rev-vdW-DF2//r²SCAN+rVV10 gives the etch reaction CuO(s) + 2 HCl(g) + TMEDA(g) → CuCl2(TMEDA)(g) + H2O(g) (TMEDA = tetramethylethylenediamine) of CuO bulk phase (P21/c) (remark: only r2SCAN+rVV10 has a lab check's verdict; r2SCAN+rVV10 distorts this crystal's cell) a net reaction energy per atom removed of -1.36 eV.
HSEsol gives gallium incorporated on the indium sublattice in c-In2O3 (lowest-energy configuration for each charge state) (remark: the supercell may bias an open shell's anisotropy; not checked against measurements) a minimum dE_f/dε over defect orientations for biaxial tensile strain in the (001) plane, q = +1, EF at the VBM of 30 meV/%, a biaxial strain coefficient of the defect formation energy ((001) plane, tensile positive), highest value over all orientations, charge state +1, Fermi energy at the valence-band edge of 124 meV/%, a lowest slope of formation energy vs. tensile strain among defect orientations, uniaxial stress along [110], charge +1, Fermi level at the valence band maximum of 7 meV/% and a maximum strain derivative of the defect formation energy over orientations, uniaxial tension along [110], charge state +1, Fermi level at the VBM of 51 meV/%.
r²SCAN ΔSCF on r²SCAN+rVV10 geometries predicts that a Hf atom (bonded to 10 C and 2 Cl, and to O of the surface) of intact adsorbed HfCp2Cl2 on surface-hydroxylated m-HfO2(-111) (2.3 OH_t and 2.3 OH_br per nm²) (0.76 nm⁻² coverage) (remark: its lab check passed, but had no case like this; its calibration, in a metal, may not carry over; less sure for a transition metal in a compound) has a Hf 4f7/2 core-level binding energy (CLBE, from the surface's pre-adsorption vacuum level, aligned to one measured peak) of 21.64 eV.
HSE06 gives an aluminum–aluminum defect pair (Al_Si–Al_Si) in 4H-SiC (P63mc, #186) (4H polytype, charge 0, spin 1, on the quasi-cubic site of Si and the quasi-cubic site of Si, about Cs symmetry, nucleus: Si with 4 C at 1.86 to 1.90 Å, 3.75 Å from the atom with the most spin) (remark: the ground state is unsure; probably depends on the cell's size; the isotropic part lacks core polarization) an eigenvalue of A(²⁹Si) closest to zero of 9.01 MHz, a middle principal silicon-29 HFC value by magnitude of 9.90 MHz and a largest-magnitude principal value of the ²⁹Si hyperfine tensor of 10.8 MHz.
r²SCAN-D4/SMD//B3LYP-D4 predicts that the two-HF pathway for Si–N cleavage of the silicon nitride model cluster Si(NHSiH3)(NH2)2-NH2 in water (reactants plus 3 explicit H2O, preformed etchant complex conc. 1 M, associative mechanism) (remark: this method missed its lab check; ωB97M-V's Si-N barriers are far below those from measured etch rates) has a Gibbs free energy of activation ΔG‡ at 25 °C for the greatest climb from the reactants or any previously reached minimum (whether or not on the path) of 42.2 kJ/mol and a log10 k (Eyring, per bond, k in s⁻¹, 25 °C, 1 M preassociated etchant) of 5.4.
transition-state theory with Eckart tunneling on r²SCAN-D4//ωB97X-D3(BJ) gives the gas-phase reaction Ir(hfac)(CO)2 + Si2H6 → Ir(SiH3)2(hfac)(CO)2 (hfac: hexafluoroacetylacetonate) (remark: the same calculation in ωB97M-V missed its lab check on rates; may be far slower at low pressure) a common logarithm of the high-pressure limiting rate coefficient in cm³ molecule⁻¹ s⁻¹ at 100 °C of -25.2, a common logarithm of the high-pressure limiting rate coefficient in cm³ molecule⁻¹ s⁻¹ at 200 °C of -23.0, a common logarithm of the high-pressure limiting rate coefficient in cm³ molecule⁻¹ s⁻¹ at 300 °C of -21.6 and a common logarithm of the high-pressure limiting rate coefficient in cm³ molecule⁻¹ s⁻¹ at 400 °C of -20.6.
G0W0@ωB97X-D3(BJ)//ωB97X-D3(BJ) predicts that gaseous NiO2 (name: nickel dioxide) (remark: not checked against measurements; a ground state's spin is unsure) has a negative of the energy of occupied level 7 relative to vacuum, counted from the highest, degenerate levels grouped of 12.5 eV, a negative of the energy of occupied level 8 relative to vacuum, counted from the highest, degenerate levels grouped of 12.7 eV, a negative of the energy of occupied level 9 relative to vacuum, counted from the highest, degenerate levels grouped of 13.2 eV, a negative of the energy of occupied level 10 relative to vacuum, counted from the highest, degenerate levels grouped of 13.4 eV, a negative of the energy of occupied level 11 relative to vacuum, counted from the highest, degenerate levels grouped of 14.2 eV and a negative of the energy of occupied level 12 relative to vacuum, counted from the highest, degenerate levels grouped of 14.6 eV.
PBEsol on HSE06 geometries predicts that a regular C-C bond with added 2 F (charge 0; 0.4 Å into the 4H-SiC from the interface at the Si face (0001) of 4H-SiC; nearest its centre are C at 1.2 Å, C at 1.2 Å and F at 1.3 Å) in a stack of SiO2/4H-SiC (polar faces, model 4) (remark: atoms' shifts narrowly missed their lab check; one small model of the interface; a bond of the stack has broken; the named bond stays whole, and another breaks) has a defect-induced Si 2p core-level binding-energy shift without final-state effects, for an individual atom 4.4 Å from the defect centre of 0.06 eV and a defect-induced O 1s core-level binding-energy shift without final-state effects, for an individual atom 4.4 Å from the defect centre of 0.02 eV.
PBEsol gives atomic C_ads on the (100) face of cubic TiN (Fm-3m, #225) (bulk-terminated (501) vicinal surface with [010] steps and 10.5 Å wide terraces, C in a step site with 8.4 Å of step per C, coordinated to 1 N and 1 Ti of the step edge) (remark: converged only to about 0.04 eV) a work function change relative to the clean surface of 0.65 eV.
HSE06 on r²SCAN geometries gives an In atom (bonded to 6 O; 3.71 Å from the defect) at an O vacancy holding two H (charge 0; as two H on metals; the missing O was bonded to 2 In and 1 Ga; nearest metals In at 1.8 Å, In at 2.1 Å, Ga at 2.9 Å, In at 3.2 Å and In at 3.5 Å) in amorphous In-Ga-Zn oxide (In:Ga:Zn = 10:1:1) (remark: such values missed their lab check, which had only other elements; a learned potential made the glass) a ¹¹⁵In nuclear quadrupole coupling constant (C_Q) of -266 MHz.
B3LYP-D4/C-PCM predicts that the second transition state in the aqueous oxidation of the Ge-Si bond of GeH(SiH3)2-SiH3 (a cluster model of SiGe) by H2O2 with F⁻ (3 further explicit waters, etchant at 1 mol/L, its parts already together, multistep oxidation; at this point: Ge-O forms, Si-O forms, Ge-Si breaks, O-O breaks and H transfer) has a length of the Ge–Si bond to the leaving group of 3.377 Å, an imaginary-mode frequency νi (magnitude) of 506 cm^-1, a forming Ge–O bond distance of 2.603 Å and an angle between the incoming and leaving groups at the reaction center of 74 degrees.
r²SCAN+rVV10 on rescaled rev-vdW-DF2 geometries predicts that Co/Si-terminated CoSi(100) with one Si atom in the outermost plane replaced by Sc (remark: the same calculation in rev-vdW-DF2 missed its lab check on pure metals; the slab may have a lower magnetic state; the clean slab may be magnetic) has a substitution energy E_sub (Sc on the Si site, elemental solid reference states) of -0.21 eV.
HSE06-D3(BJ)//r²SCAN+rVV10 with a CCSD(T) cluster correction predicts that the etch step CF3(g) → CF3 (on the site's neighbour Si), with none of the surface's bonds parted (the first reaction of CF3• near the Si-Si back bond of (*Si)2(*SiF)SiF) on Si(100)-(2×1), with one F on each dimer atom (1.18 nm² cell) (remark: not checked against measurements) has an energy change on adsorption of the intact reactant (negative if bound) of -0.18 eV and an energy of reaction (infinitely separated reactants to product) of 0.05 eV.
RPBE//r²SCAN+rVV10 gives the reaction O(surface) + F2(g) → 2 F(surface) + 1/2 O2(g) on tetragonal SrTiO3(001) (SrO termination), clean at the outset, after O→F exchange of 2.5 O per nm² with 2 F per O removed (surface area of 1.21 nm² per cell) (remark: not checked against measurements) an average ΔE of reaction over the coverage range from zero to the present coverage of -5.49 eV.
PBEsol on HSE06 geometries predicts that interstitial Pt in zinc-blende GaAs (F-43m) (charge +1, spin 1/2, about C1 symmetry, nucleus: As with 4 Ga at 2.46 to 2.54 Å and 1 Pt at 2.62 Å, 4.28 Å from the atom with the most spin) has a CQ(⁷⁵As) of 59.8 MHz and a site spin magnetisation (Voronoi-cell integration) of 0.041 electrons.
r2SCAN gives an In atom (with a share of the trapped electrons; neighbours O at 2.08, 2.10, 2.12 and 2.19 Å; nearest metal In at 3.00 Å; 1.97 Å from the defect) at an O vacancy (charge 0; the missing O was bonded to 3 In and 1 Ga; nearest metals In at 1.6 Å, In at 2.0 Å, Ga at 2.4 Å, In at 2.4 Å and In at 3.7 Å) in a-InGaO (In:Ga = 1:1) (remark: such values missed their lab check, which had only other elements; a learned potential made the glass) a ¹¹⁵In nuclear quadrupole coupling constant (C_Q) of 190 MHz and a quadrupolar asymmetry parameter ηQ of 0.89.
binary-encounter-Bethe (BEB) theory on G0W0 levels//ωB97X-D3(BJ) gives gaseous La(OMe)3 (name: trimethoxolanthanum) (remark: not checked against measurements) a maximum total electron-impact ionization cross section of 21.5 Å² and an electron kinetic energy at the ionisation cross-section peak (E_peak) of 78 eV.
r²SCAN+rVV10 gives polar o-Hf0.5Zr0.5O2 with 12.5% of the cations replaced by Ti ((111) epitaxial film, biaxial strain of -2%, alloy modelled by one Hf14Zr14Ti4O64 SQS, spatially uniform switching by oxygen transit through the metal planes, via Pbcm) a mean anion travel with respect to the cation sublattice of 0.655 Å and a Z* of an anion averaged over its travel of -2.02 e.
ωB97X-D3(BJ) predicts that the gas-phase abstraction Ir(EtCp)(CO)2 + OH → Ir(cyclo[C(CH2CH2)CHCHCHCH])(CO)2 + H2O has a Hirshfeld partial charge on the Ir atom of the first product of 0.04 e, a r_O–H (new bond in product 2) of 0.96 Å, a Mayer bond order of the second product's new oxygen–hydrogen bond of 1.00 and a Hirshfeld partial charge q(O) in the second product of -0.33 e.
PBEsol gives Zn diffusion along the Σ9 (221)[1-10] symmetric tilt grain boundary in fcc Rh (remark: the same calculation in r2SCAN missed its lab check) an activation enthalpy of diffusion in the [1-10] direction, including any defect formation enthalpy of 2.06 eV, an activation enthalpy of diffusion in the [11-4] direction, including any defect formation enthalpy of 2.36 eV, an activation energy difference relative to bulk diffusion, along the easiest direction of -1.76 eV and a Qgb,min − Q_bulk + E_seg of -1.88 eV.
PBEsol gives the band of the O-H stretch of hydrogen-bonded OH bonded to Si (one mode per cell) at the reacting site before the step Ga-O-H* + HfCl4 → Ga-O-HfCl3* + HCl (earlier: GaMe3 binds at O-H and loses Me as CH4, then H2O replaces the grafted group's Me with OH, releasing CH4 (twice)) on α-cristobalite SiO2(101) with 4.9 single silanols per nm² (1.6 nm² cell) (remark: not checked against measurements; another conformer than in r2SCAN+rVV10) an out-of-plane IR intensity per cell of 210 km/mol.
r²SCAN+rVV10 predicts that a C atom (bonded to 3 H and C; one of 2 alike) of intact adsorbed SiH3(NEt2) on Ru(0001)-(1×1)-H with H in all fcc hollows (0.99 nm⁻² coverage) has a d(C–H) of 1.09 Å, a C–C bond length of 1.52 Å and a perpendicular height above the outermost heavy atom of the adsorbate-free substrate of 3.8 Å.
LDA + Kubo-Greenwood on PBEsol geometries predicts that tungsten atoms randomly occupying iridium lattice sites in cubic IrAl (Pm-3m, #221) (c = 6.1/100 per lattice site, or 12% relative to Ir sites only, static ions, directional average) (remark: spin-orbit coupling, which is left out, would probably raise it) has a residual electrical resistivity of 81.7 μΩ-cm and a concentration-normalised residual resistivity of the defects of 13 μΩ cm per % of sites.
ωB97M-V/C-PCM//B3LYP-D4 predicts that the silicon nitride wet-etch step in which H2O cleaves the Si-N bond of the model cluster SiF3-NHSi(NH2)3 in aqueous solution (in neat water with 3 additional explicit waters, associative route) (remark: this method missed its lab check) has a product-complex free energy at 25 °C, referenced to the free reactants of -41.2 kJ/mol.
r2SCAN gives hexagonal WC (P-6m2, #187) (WC-type phase, hydrostatically compressed to 8 GPa, then stretched along [0001], other stresses kept at their preload values, stress and strain measured from the preloaded state) (remark: not checked against measurements; in r2SCAN an instability sets in before the peak) a theoretical tensile strength, taken at the first true-stress peak of 119.0 GPa and a nominal tensile strain at the stress maximum of 27.5 %.
RPBE//rev-vdW-DF2 predicts that the reaction MoCp2Cl2* → MoCp2Cl* + Cl* on Mo(110) precovered with 5.7 CH3 per nm² (in-plane cell area 1.75 nm²) (remark: an adsorbed state may be short-lived; the reactant is unbound in this method, so this means little) has an activation barrier relative to the adsorbed reactant of 0.44 eV.
TASK gives C on O's site near the interface of amorphous SiO2 on β-Ga2O3(-201) (3.2 Å into β-Ga2O3 from interface 1) (remark: one site in one model; shallow levels aren't counted; includes a wider rearrangement of the stack; its depth differs with its charge) a thermodynamically stable charge state with Fermi level at the valence band edge of β-Ga2O3 of 6 e and an equilibrium charge state for EF at EC of β-Ga2O3 of -2 e.
r²SCAN on r²SCAN+rVV10 geometries gives the adsorbed product of the step O-H* + InMe3 → O-InMe2* + CH4 on hydroxylated monoclinic ZrO2(-111), with 2.3 terminal OH, 2.3 bridging OH and 2.3 H2O per nm² (coverage 0.75 per nm²) (remark: the product may have lower forms) an adsorbate-induced VL shift vs. the surface before adsorption of -0.11 eV.
r²SCAN+rVV10 predicts that a single W adatom on the Cu(111) surface whose outermost layer is one-quarter Sn (remark: this method missed its lab check on metal adatoms; functionals disagree on its spin; the added element's arrangement is assumed; one such structure, met by chance) has an adsorption energy from the free atom, once it has entered or rearranged the surface of -5.175 eV.
r2SCAN gives a Ga dangling bond (backed by three N) near the interface of SiO2 on the polar faces of GaN (0.7 Å into the GaN from interface 1, the Ga face, (0001), of GaN against SiO2, total charge 0, reaction: among the atoms of Ga-H + H2O, a step that breaks Ga-H and O-H and forms Ga-O, Ga-H and H-H) (remark: one path at one site in one model; not checked against measurements) a reaction energy of 0.93 eV.
HISS predicts that interstitial H in amorphous InGaZnO4 (168-atom sample no. 5) (remark: a learned potential made the glass; the activation energy is too high, to judge by measurements) has an activation energy for long-range migration out of the deepest trap site, charge +1 of 1.21 eV.
DD-r²SCAN predicts that an aluminum–vacancy defect pair (Al_Ge–V_O) in rutile GeO2 (lowest-energy configuration for each charge state) (remark: not checked against measurements) has a ΔV_rel (q = -1, EF = EV) of 1.3 Å^3, a relaxation volume (charge state -1, electron reservoir at the CBM) of -7.0 Å^3, a slope of defect formation energy vs. (001) biaxial tensile strain, charge state -1, Fermi level at VBM of -137 meV/% and a strain derivative of the defect formation energy under uniaxial tension along [100], charge state -1, Fermi level at the VBM of -36 meV/%.